First-principles data

| crystal | space group | method | remark | result |
|---|---|---|---|---|
| manganese chromium titanium sulfide (MnCr2TiS6) | P-31m, No. 162 | r2SCAN+rVV10 | - | largest atomic moment 4.20 μB; magnetisation 0.00 T; lead of parallel spins over the best other order -51 meV per magnetic atom |
| lithium neodymium titanium oxide (LiNdTiO4) | P4/nmm, No. 129 | HSE06 | 4f levels left out | calculated least direct gap 4.15 eV |
| potassium vanadium oxide (KV2O5) | Cc, No. 9 | r2SCAN | - | largest atomic moment 0.62 μB; magnetisation 0.00 T; lead of parallel spins over the best other order -2 meV per magnetic atom |
| vanadium iron phosphide (V6FeP) | I4/mmm, No. 139 | r2SCAN | - | volume 12.6 Å³/atom |
| Sr2Sc2B4O11 | P-1 | PBE | - | net magnetic moment 0.00 μB/atom |
| sodium uranium antimonide (Na3U2Sb4) | P6_3/mcm, No. 193 | PBE | - | volume 26.6 Å³/atom |
| nickel oxide (Ni9O10) | P-1, No. 2 | r2SCAN+U | - | formation energy -1.13 eV/atom |
| intermetallic BaHg2Sn2 | I4/mmm, No. 139 | r2SCAN | - | volume 30.1 Å³/atom |